Simulation summary

According to r²SCAN+rVV10, Pt_3 on Ru(0001)-(2×2)-O (0.25 ML, hcp sites) (most stable isomer lying flat on the surface) (remark: the program warned about an electronic state; the slab's magnetism may be an artefact) has a min. d(Pt–Pt), intracluster of 2.56 angstrom, a d_min(Ru_surf) of 2.54 angstrom, a Q_Bader of the cluster of -0.62 e, a net spin magnetization of the cluster by Hirshfeld partitioning of 0.0 μB and a cluster/support interaction energy with the isolated cluster kept at its adsorbed geometry (positive for attraction) of 9.92 eV.

At the PBEsol on r²SCAN+rVV10 geometries level, a coherent periodic TiO2/HfO2 multilayer in the anatase structure with (001)-oriented layers (1 and 1 cation planes in turn, stress-free, space group C2, the ideal anatase cell's axes a ≤ b) (remark: this method missed its lab check) shows an ε∞ along a of 5.29, a high-frequency dielectric constant along b of 5.29 and an ε∞ along c of 4.89.

At the ωB97M-V/SMD//B3LYP-D4 level, the cleavage of the Si–N bond in the silicon nitride model cluster Si(OH)3-NHSiH3 by aqueous OH⁻ in the presence of N(CH3)4⁺ (associative reaction path, 1 M etchant as a preformed complex, 3 added explicit waters) (remark: this method missed its lab check; ωB97M-V's Si-N barriers are far below those from measured etch rates) shows a gas-phase electronic contribution to ΔG‡ at 25 °C of 51.3 kJ/mol, an implicit-solvent correction to the activation free energy at 25 °C of -1.5 kJ/mol, a zero-point energy contribution to the Gibbs free energy of activation at 25 °C of -1.7 kJ/mol, a thermal enthalpy term in the activation free energy at 25 °C of -6.3 kJ/mol and an entropic barrier −TΔS‡ at 25 °C of 17.4 kJ/mol.

At the DFT-HSE06 level, P42/nmc-phase ZrO2 whose cation sites are 12.5% Sc and whose anion sites are 6.25% F (zero external stress, random alloy modelled by one Zr28Sc4O60F4 SQS) (remark: not checked against measurements; the tetragonal cell is distorted, and is tetragonal only on average) shows a smallest of the three pseudocubic lattice parameters of 5.089 angstrom, an intermediate pseudocubic lattice parameter of 5.092 angstrom and a longest pseudocubic lattice constant of 5.229 angstrom.